Simulation summary

Calculations on 4H-SiC, doped with 10^17 cm⁻³ Ga, grown at 1425 °C with anion share 0.8 with VASP (PBEsol) (remark: an upper limit) yield a log10 of the compensating charge concentration in cm⁻³ of 12.
With VASP (PBEsol with hybrid band edges), we obtain for 35% AlAs-alloyed GaAs:Be (N_Be = 10^19 cm⁻³, T_growth = 725 °C, anion share = 0.6) a log10 of the hole concentration in cm⁻³ of 18.99, a log10 of the compensating charge concentration in cm⁻³ of 16.85 and a supersaturation expressed as a chemical potential difference of -0.192 eV.
Calculations on Sr₂SnP₂ (Pnma, no. 62) with r2SCAN+rVV10 yield a crystal density of 3.95 g cm⁻³ and a cohesive energy of 3.85 eV per atom.
With VASP (PBEsol with hybrid band edges), we obtain for cubic GaN:Mg containing 24% cubic AlN (dopant concentration 10^16 cm⁻³, growth temperature 920 °C, anion share 1) a thermal ionisation energy of the acceptor of 0.203 eV.